DFT results

Q: What does DFT (r2SCAN) give for Co2NiIn (P4/mmm)?
A: The formation energy is 0.13 eV/atom.

Task: estimate the PET-OMAD-S (machine-learned potential) result for InGaPAs (Pmm2).
Answer: formation energy -0.25 eV/atom

Q: What does DFT (LDA) give for Si₃Ge₇ (I4̄m2) (remark: doubtful: it includes the strain energy of another functional's geometry)?
A: The formation energy is 0.01 eV/atom.

Task: estimate the DFT (r2SCAN) result for Ba₂Mo₂NO₅ (P4/mmm).
Answer: formation energy -2.39 eV/atom

Task: estimate the SOGGA11 result for W₇Si (Fmmm) (remark: doubtful: it includes the strain energy of another functional's geometry).
Answer: formation energy 0.10 eV/atom

Q: What does r2SCAN+D3(BJ) give for Cu₂VCl₆ (R3)?
A: The formation energy is -1.07 eV/atom.

Task: estimate the DFT (r2SCAN) result for CaTa₇O₉ (P4/mmm).
Answer: formation energy -2.44 eV/atom

Task: estimate the DFT-PBEsol result for Sc₂PdAl₄Ge₂ (I4/mmm).
Answer: formation energy -0.62 eV/atom

Q: What does hybrid DFT (HSE06) give for VCoGe (I4mm)?
A: The formation energy is 0.04 eV/atom.

Q: What does SCAN give for Mg₂FeH₆ (magnesium iron hydride) (Fm3̄m)?
A: The formation energy is -0.37 eV/atom.
When Mg2FeH6 (Fm-3m) is measured, the formation enthalpy is -232.2 kJ/mol.

Task: estimate the DFT (LDA) result for HfWS₂Se₂ (P3̄m1).
Answer: formation energy -1.07 eV/atom

Q: What does PET-OMat-S (machine-learned potential) give for LaPtGa5 (P4/mmm)?
A: The formation energy is -0.59 eV/atom.

Q: What does SevenNet-0 (machine-learned potential) give for KTlI₂ (R3̄m)?
A: The formation energy is -1.22 eV/atom.

Q: What does DFT (r2SCAN) give for FeCo₅Zn₂ (I4/mmm)?
A: The formation energy is -0.05 eV/atom.

Task: estimate the hybrid DFT (HSE06) result for Nb3Cr (P4/mmm).
Answer: formation energy 0.30 eV/atom

Task: estimate the r2SCAN+D4 result for C₁₀H₁₀Br₆IN₂P (C2/m).
Answer: formation energy -0.17 eV/atom

Q: What does hybrid DFT (HSE06) give for Cs₅CoSeO₂ (P4/mmm) (remark: doubtful: it includes the strain energy of another functional's geometry)?
A: The formation energy is -1.16 eV/atom.

Task: estimate the r2SCAN+D3(BJ) result for C₂H₆Cl₅TaTe (Cmc2₁).
Answer: formation energy -0.75 eV/atom

Q: What does RPA@r2SCAN give for W₃Ta₂NbAl₂ (Pm)?
A: The formation energy is -0.11 eV/atom.

Task: estimate the DFT-PBEsol result for Mg3ZnTi2Si2O12 (P1).
Answer: formation energy -2.79 eV/atom

Q: What does DFT-PBEsol give for Pb₃Ti₂SnO₉ (Cm)?
A: The formation energy is -2.10 eV/atom.

Task: estimate the HSE06+D3(BJ) result for C₉H₇As₃ (P1̄).
Answer: formation energy 0.42 eV/atom

Q: What does WC give for CaSnZn₂O₄ (Pmm2) (remark: doubtful: it includes the strain energy of another functional's geometry)?
A: The formation energy is -1.71 eV/atom.

Task: estimate the hybrid DFT (HSE06) result for WOs₂Ga (P4/mmm) (remark: doubtful: it includes the strain energy of another functional's geometry).
Answer: formation energy -0.05 eV/atom